Simulation summary

When RuIr2Zn (I-4m2) is calculated with r²SCAN, the magnetic moment per atom is 0.00 μB/atom.
When Er4ReHO3(C2O4)2(HPO3)3·8H2O (P1) is calculated with r²SCAN (remark: 4f moments left out), the magnetic moment per atom is 0.00 μB/atom.
When Sr2Mo2Ni12Ga3 (R3m) is calculated with r²SCAN, the magnetic moment per atom is 0.00 μB/atom.
When Mg4P6N12S (I-43m) is calculated with r²SCAN, the magnetic moment per atom is 0.00 μB/atom.
We ran r²SCAN on Ta2Ni3Si (P63/mmc) and found that its magnetic moment per atom is 0.48 μB/atom.
When NaB2AsO6 (R-3) is calculated with r²SCAN, the magnetic moment per atom is 0.00 μB/atom.
When AcAlSi (Imma) is calculated with r²SCAN, the magnetic moment per atom is 0.00 μB/atom.
We ran r²SCAN on K2CdSiO4 (I-4) and found that its magnetic moment per atom is 0.00 μB/atom.
When AcHfN2 (R-3m) is calculated with r²SCAN, the magnetic moment per atom is 0.00 μB/atom.
When Cu2BeSiS4 (Pnma) is calculated with r²SCAN+rVV10, the magnetic moment per atom is 0.00 μB/atom.
When TlAl3P2S2 (P3m1) is calculated with rev-vdW-DF2, the magnetic moment per atom is 0.00 μB/atom.
When InNbO4 (indium niobate) (P2/c) is calculated with r²SCAN+rVV10, the magnetic moment per atom is 0.00 μB/atom.
When PbGeTe2 (R3m) is calculated with r²SCAN+rVV10, the magnetic moment per atom is 0.00 μB/atom.
When PbAc2I2 (R-3m) is calculated with vdW-DF3-opt2, the magnetic moment per atom is 0.00 μB/atom.
We ran r²SCAN+rVV10 on Ruddlesden-Popper Rb3Cd2Cl7 and found that its magnetic moment per atom is 0.00 μB/atom.
When Cs2PtAs2 (Cmcm) is calculated with r²SCAN, the magnetic moment per atom is 0.00 μB/atom.
When Ba2Rh5B4 (Fmmm) is calculated with r²SCAN, the magnetic moment per atom is 0.00 μB/atom.
When YOF (Fddd) is calculated with r²SCAN, the magnetic moment per atom is 0.00 μB/atom.
We ran r²SCAN+rVV10 on TaRuH (Pmma) and found that its magnetic moment per atom is 0.00 μB/atom.
We ran r²SCAN+rVV10 on Ca(NH2)2 (calcium amide) (I41/amd) and found that its magnetic moment per atom is 0.00 μB/atom.
We ran HSE06+D3 on MgGa2Se4 (magnesium gallium selenide) (I-42m) and found that its magnetic moment per atom is 0.00 μB/atom.
When Gd2Sb (I4/mmm) is calculated with r²SCAN+rVV10, the magnetic moment per atom is 5.35 μB/atom.
When HfTeS (Pnma) is calculated with r²SCAN, the magnetic moment per atom is 0.00 μB/atom.
We ran GGA-PBE on La3InB (Pm-3m) and found that its magnetic moment per atom is 0.00 μB/atom.